Calculated properties

* Ba3MgSn3 (C2/m): r2SCAN average volume per atom 36.8 A^3/atom